1. GaAl3N4 (P3m1), -1.6% uniaxial strain along [0001]: PET-OMAD-S+D3(BJ) (machine-learned potential) volume 10 Å³ per atom